First-principles data

Within DFT (LDA), Al2 In2 P3 Sb1 [#8] (remark: doubtful: it includes the strain energy of another functional's geometry) is found to have an E$_f$ of -0.30 eV/atom.

Al2 Ga1 La1 Zn1 [#44] was studied in DFT-r2SCAN, where its volume equals 20.2 Å³ per atom.

Within DFT-HSE06, wolframite InTaO4 [P2/c] is found to have an E$_f$ of -2.45 eV/atom.

Cd2 Ga3 In1 O8 [#166] was studied in PET-OMAD-S (machine-learned potential), where its K$_0$ equals 158 GPa.

As3 Ga5 P2 [#160] was studied in r2SCAN+rVV10, where its E$_f$ equals -0.46 eV/atom.

Within rSCAN, Au1 Mg1 Ru1 Zr1 [#99] is found to have a calculated band-gap energy of 0.00 eV.

Within HISS+SOC, HfTiWPd [P4mm] (on the lattice of HfTiNbPd) is found to have a DOS within ~0.2 eV of E$_F$ of 0.550 states/eV per atom and an average electron speed at the Fermi level of 4.639 10⁵ m/s.

NaLiS [P4/nmm] was studied in DFT-PBEsol, where its C$_{33}$ equals 65.84 GPa, its C$_{44}$ equals 25.04 GPa, its VRH Poisson's ratio equals 0.226, its longitudinal sound velocity v$_l$ (polycrystalline) equals 5.965 km s⁻¹, its speed of sound (shear waves, polycrystal) equals 3.548 km s⁻¹ and its Debye temperature derived from elastic moduli equals 452.8 K.

Within DFT-r2SCAN, LiAg2NbSe4 [P-42m] is found to have a volume of 29.9 Å³ per atom.

In experiments on unstrained SrCO3 (orthorhombic, Pnma), the density is 3.785 g/cm³. strontium carbonate [#160] (+0.75% uniaxial strain along [0001]) was studied in DFT-HSE06, where its lattice parameter a equals 5.133 Å, its unit cell dimension c equals 8.682 Å, its mass density equals 3.713 g/cm³, its avg. NN distance r$_{NN}$ equals 1.539 Å, its min. Sr–1NN distance equals 2.558 Å and its distance from Sr to its farthest first-shell neighbor equals 2.749 Å.

As3 Ga3 In2 P2 [#44] was studied in r2SCAN+D3(BJ) (remark: doubtful: it includes the strain energy of another functional's geometry), where its E$_f$ equals -0.40 eV/atom.

Within PET-OMat-S (machine-learned potential), Mo5 Ta1 [#65] (at 10 GPa) (remark: without LO-TO splitting) is found to have a top zone-centre optical mode of 272 cm-1.

Mg1 Se3 Te1 Zn3 [#6] was studied in DFT-HSE06, where its volume equals 25.4 Å³ per atom.

Ba2 Pb1 Se4 Sr1 [#10] (+1.5% biaxial strain in the (001) plane) was studied in TASK, where its calculated smallest direct gap equals 3.406 eV.

Within DFT-PBEsol, C2 V1 W1 [#157] is found to have a C$_{33}$ of 622.3 GPa, a C$_{44}$ of 123.8 GPa, a VRH Poisson's ratio of 0.306, a longitudinal sound velocity v$_l$ (polycrystalline) of 6.777 km s⁻¹, a speed of sound (shear waves, polycrystal) of 3.585 km s⁻¹ and a Debye temperature derived from elastic moduli of 548.2 K.

Be1 Cd1 Se4 Zn2 [#111] was studied in DFT-HSE06, where its calculated smallest direct gap equals 2.458 eV.

Ag1 As1 Cl6 Cs1 [#5] was studied in WC (remark: doubtful: the average over energy may be far from the value at the Fermi level itself, and can even change the other way), where its DOS within ~0.2 eV of E$_F$ equals 0.578 states/eV per atom.

Within MACE-MPA-0 (machine-learned potential), Ga1 Ir1 Mg1 Sr1 [#160] is found to have a volume of 23.9 Å³ per atom.

BeAu2GeO4 [I-4] was studied in r2SCAN+D3(BJ)-ATM, where its DOS within ~0.4 eV of E$_F$ equals 0.465 states/eV per atom.

Within PET-OMat-S (machine-learned potential), In2 La1 Pd1 Si1 [#44] is found to have a lowest zone-center optical phonon frequency (negative if imaginary) of 35.71 cm-1.

Al1 Ga1 Mg1 S1 Se1 Te2 [#1] (+1.5% biaxial strain in the (010) plane) was studied in DFT (LDA), where its calculated band-gap energy equals 1.55 eV.

CdAlGaSe3Te [P1] was studied in DFT-r2SCAN, where its volume equals 27.9 Å³ per atom.

Ca3 S4 Sb2 Te2 [#166] (+0.75% biaxial strain in the (0001) plane) was studied in DFT (LDA), where its calculated band-gap energy equals 0.89 eV.

As1 O3 Sc1 [#160] (on the lattice of YAsO3) was studied in DFT (LDA) (remark: without LO-TO splitting), where its top zone-centre optical mode equals 653 cm-1.

Cd1 Cu2 S2 Se2 Si1 [#42] was studied in DFT (LDA), where its calculated smallest direct gap equals 0.788 eV.

Si2 Sn1 [#74] was studied in MS-B86bl, where its DOS within ~0.2 eV of E$_F$ equals 0.086 states/eV per atom.

Within DFT-HSE06, B3 In2 N2 Sb3 [#44] is found to have an E$_f$ of 0.54 eV/atom.

Within DFT-PBEsol, In1 Li1 Pd1 Ti1 [#216] is found to have a C$_{44}$ of 89.75 GPa, a VRH Poisson's ratio of 0.286, a longitudinal sound velocity v$_l$ (polycrystalline) of 5.154 km s⁻¹, a speed of sound (shear waves, polycrystal) of 2.823 km s⁻¹ and a Debye temperature derived from elastic moduli of 375.8 K.

Within DFT-HSE06, Li4 S3 Se3 Zr2 [#8] is found to have a calculated smallest direct gap of 1.830 eV.

Hf1 N1 Ti1 [#129] was studied in DFT-PBEsol, where its volume equals 13.4 Å³ per atom.

Within DFT-PBEsol, Al5 As1 Sb4 [#82] (at 1.5 GPa) is found to have a volume of 27.2 Å³ per atom.

Al1 Mo1 V4 [#123] (at 6 GPa) was studied in HISS (remark: without LO-TO splitting), where its top zone-centre optical mode equals 372 cm-1.